{"compound": "Co3Ru3WTa", "space_group": "P4mm, #99", "method": "MACE-MPA-0 (machine-learned potential)", "Voigt–Reuss–Hill shear modulus [GPa]": 128.7, "Young's modulus E in the Hill approximation [GPa]": 333.7, "elastic tensor component C11 [GPa]": 384.3, "elastic tensor component C12 [GPa]": 201.7, "elastic tensor component C13 [GPa]": 215.9, "elastic tensor component C33 [GPa]": 425.2}
{"compound": "2H-WS2", "space_group": "P63/mmc, #194", "system": "+3% biaxial strain in the (0001) plane", "measured": "unstrained WS2 (2H, P63/mmc): band gap = 1.35 eV (bulk)", "method": "HSE06@PBE", "calculated band-gap energy [eV]": 1.11}
{"compound": "Co2GeSi", "space_group": "Pmn21, #31", "method": "DFT (PBEsol)", "electronic DOS in a window of about ±0.2 eV centered on the Fermi energy [states/eV per atom]": 0.609, "near-EF spin polarization [%]": -22.46, "maximum spin magnetic moment on a single atom [Bohr magnetons]": 0.289}
{"compound": "HgCsAs3O6", "space_group": "R3, #146", "method": "DFT (r2SCAN)", "hole conductivity effective mass (directional harmonic mean) [m_e]": 0.933}